Calculated properties

Calculations on the gas-phase dissociation ZrF2(NMe2)2⁺ → ZrF(NMe2)2 + F⁺ with ωB97M-V//ωB97X-D3(BJ) (remark: not checked against measurements) yield a fragmentation energy at 0 K of 16.51 eV.

With ωB97M-V//ωB97X-D3(BJ), we obtain for the gas-phase dissociation SbH2Cl⁻ → SbH2⁻ + Cl (remark: not checked against measurements) a fragmentation energy at 0 K of 2.84 eV.

With ωB97M-V//ωB97X-D3(BJ), we obtain for the gas-phase dissociation Co(SiCl3)⁻ → Co⁻ + SiCl3 (remark: not checked against measurements; a ground state's spin is unsure) a fragmentation energy at 0 K of 3.36 eV.

With ωB97M-V//ωB97X-D3(BJ), we obtain for the gas-phase dissociation CaMe2⁻ → CaMe + CH3⁻ (remark: not checked against measurements) a fragmentation energy at 0 K of 2.71 eV.

Calculations on the reaction IrCl4⁺(g) → IrCl3⁺(g) + Cl(g) with ωB97M-V//ωB97X-D3(BJ) (remark: not checked against measurements; a ground state's spin is unsure) yield a fragmentation energy at 0 K of 2.25 eV.

Calculations on the gas-phase dissociation ZrCpMe3⁺ → ZrCpMe2 + CH3⁺ with ωB97M-V//ωB97X-D3(BJ) (remark: not checked against measurements) yield a fragmentation energy at 0 K of 4.62 eV.

With ωB97M-V//ωB97X-D3(BJ), we obtain for the unimolecular decomposition SiF2ClI⁻ → I + SiF2Cl⁻ in vacuum (remark: not checked against measurements) a fragmentation energy at 0 K of 1.50 eV.

Calculations on the unimolecular decomposition SiHF2Br⁻ → Br + SiHF2⁻ in vacuum with ωB97M-V//ωB97X-D3(BJ) (remark: not checked against measurements) yield a fragmentation energy at 0 K of 2.49 eV.

Calculations on the gas-phase dissociation MnMe(CO)2⁺ → MnMe(CO) + CO⁺ with ωB97M-V//ωB97X-D3(BJ) (remark: not checked against measurements; a structure keeps a stray imaginary mode) yield a fragmentation energy at 0 K of 8.36 eV.

With ωB97M-V//ωB97X-D3(BJ), we obtain for the gas-phase reaction MoO2Cl(OH)⁻ → MoO2Cl + OH⁻ (remark: not checked against measurements) a fragmentation energy at 0 K of 5.03 eV.

Calculations on the gas-phase dissociation RuH(CO)4⁺ → Ru(CO)4 + H⁺ with ωB97M-V//ωB97X-D3(BJ) (remark: not checked against measurements) yield a fragmentation energy at 0 K of 9.11 eV.

Calculations on the gas-phase dissociation InMe2(OiPr)⁻ → InMe2⁻ + OiPr with ωB97M-V//ωB97X-D3(BJ) (remark: not checked against measurements) yield a fragmentation energy at 0 K of 2.75 eV.

With ωB97M-V//ωB97X-D3(BJ), we obtain for the gas-phase dissociation MoO2Cl2(OH2)⁻ (in loosely held pieces) → MoO2Cl(OH2)⁻ (as loosely held pieces) + Cl (remark: not checked against measurements; a ground state's spin is unsure) a fragmentation energy at 0 K of 4.25 eV.

Calculations on the removal of one neutral iodine atom from a free, rearranged BaI2⁺ ion to leave BaI⁺ with ωB97M-V//ωB97X-D3(BJ) (remark: not checked against measurements) yield a fragmentation energy at 0 K of 0.94 eV.

With ωB97M-V//ωB97X-D3(BJ), we obtain for the gas-phase reaction GeCl2(CO)⁻ → GeCl(CO) + Cl⁻ (remark: not checked against measurements) a fragmentation energy at 0 K of 1.58 eV.

Calculations on the unimolecular decomposition ZrFCl2⁻ → F + ZrCl2⁻ in vacuum with ωB97M-V//ωB97X-D3(BJ) (remark: not checked against measurements; a ground state's spin is unsure) yield a fragmentation energy at 0 K of 6.58 eV.